First-principles data

ordered LiTa0.5Nb0.5O3 in R3, uniaxial strain ε = +3.6% along [0001] / LDA / direction-averaged hole mass m_h (harmonic mean): 1.978 m₀ / E_strained − E_unstrained: 8.980 meV per atom / uniaxial stress σ (positive in tension): 7.891 GPa
gamma-TaNO / RPBE (remark: doubtful) / direction-averaged hole mass m_h (harmonic mean): 1.131 m₀
ordered Sn0.5Si0.5O2 in Cmmm, +6.75% shear deformation between [001] and [010] / rev-vdW-DF2 / direction-averaged hole mass m_h (harmonic mean): 1.535 m₀ / E_strained − E_unstrained: 10.33 meV per atom / shear stress τ: 4.791 GPa
NaLaZr2O6 in Pmma / r²SCAN (remark: doubtful) / direction-averaged hole mass m_h (harmonic mean): 1.184 m₀
Zn3InScO6 in R3m, keeping the Zn3InGaO6 lattice / r²SCAN / direction-averaged hole mass m_h (harmonic mean): 1.170 m₀
ordered In0.75Al0.25P0.875As0.125 in P3m1 / PBEsol / direction-averaged hole mass m_h (harmonic mean): 0.212 m₀
HfSiC2 in Cm / PBEsol / direction-averaged hole mass m_h (harmonic mean): 1.418 m₀
ordered SnS1.25Se0.75 in P3m1, biaxially strained by +1% in the (0001) plane / PBE+D3(BJ) / direction-averaged hole mass m_h (harmonic mean): 0.620 m₀ / E_strained − E_unstrained: 1.871 meV per atom / half-trace of the in-plane stress tensor (compression negative): 1.338 GPa
ordered Sn0.25Si0.75O2 in C2/m, keeping the GeSi3O8 lattice / PBE / direction-averaged hole mass m_h (harmonic mean): 1.305 m₀
ordered W0.5Mo0.5S2 in Pmma, at 4 GPa / optB88-vdW / direction-averaged hole mass m_h (harmonic mean): 0.573 m₀
Sc2PbHfO6 in R-3, at 3 GPa / r2SCAN+SOC / direction-averaged hole mass m_h (harmonic mean): 2.294 m₀
high-temperature clinoenstatite (MgSiO3), biaxially strained by -0.5% in the (010) plane / PBE (remark: doubtful) / direction-averaged hole mass m_h (harmonic mean): 2.857 m₀
elpasolite Cs2NaLaCl6 in Fm-3m / PBE (remark: doubtful) / direction-averaged hole mass m_h (harmonic mean): 2.287 m₀
tetragonal AgGaS2, biaxially strained by +2% in the (001) plane / PBE / direction-averaged hole mass m_h (harmonic mean): 0.414 m₀ / E_strained − E_unstrained: 3.123 meV per atom / half-trace of the in-plane stress tensor (compression negative): 1.164 GPa
In2Ga3N5 in C2 / r²SCAN / direction-averaged hole mass m_h (harmonic mean): 0.290 m₀
YAl5N6 in C2/m / TPSS / direction-averaged hole mass m_h (harmonic mean): 0.512 m₀
InGa3Al2N6 in Cm, uniaxially strained by +2% along [010], zero transverse strain / rSCAN / direction-averaged hole mass m_h (harmonic mean): 0.539 m₀
Ge3N4 in I-43d / PBE (remark: doubtful) / direction-averaged hole mass m_h (harmonic mean): 1.566 m₀
ScSi2TaO8 in I-4m2 / LAK / direction-averaged hole mass m_h (harmonic mean): 2.463 m₀
Zn2Ge2AsP3 in C2, at 6 GPa / PBEsol / direction-averaged hole mass m_h (harmonic mean): 0.191 m₀
scheelite-type ZrSiO4, biaxially strained by -1% in the (100) plane / r²SCAN / direction-averaged hole mass m_h (harmonic mean): 1.413 m₀
LiAgS in F-43m / LDA / direction-averaged hole mass m_h (harmonic mean): 0.242 m₀ / Hill-averaged shear modulus G_H: 23.98 GPa / E_VRH: 64.51 GPa / elastic stiffness coefficient c11: 98.36 GPa / elastic stiffness coefficient c12: 54.78 GPa
PbSnO2 in P4mm / PBE+D3 / direction-averaged hole mass m_h (harmonic mean): 2.037 m₀
CuGaSSe in Cc, at 8 GPa / PBE / direction-averaged hole mass m_h (harmonic mean): 0.290 m₀